DFT results

Within PBE0-D3(BJ)//ωB97X-D3(BJ), the gas-phase dipolar dissociation e⁻ + Rh(N₂) → N₂⁺ + Rh⁻ + e⁻ (remark: not checked against measurements; an atom's spin-orbit lowering may be too small) is found to have a thermochemical threshold energy at 0 K of 15.70 eV.